Calculated properties

DFT (r2SCAN) gives an Y$_2$B$_5$(001) slab in P2$_1$/c, no. 14 (B termination above Y) a workfunction of 3.57 eV.

DFT (r2SCAN) predicts that the (101) surface of Nb5GaSb2 in I4/mcm (ending in Nb over Sb) has a workfunction of 4.07 eV.

DFT (r2SCAN) gives a V$_3$B$_2$(110) slab in P4/mbm, no. 127 (B termination above V$_2$B$_2$) a workfunction of 5.26 eV.

r2SCAN+rVV10 gives a La$_6$P$_2$Se$_3$S(001) slab in C2/m, no. 12 (La termination above Se, La, P, La, Se, La and P) a workfunction of 2.96 eV.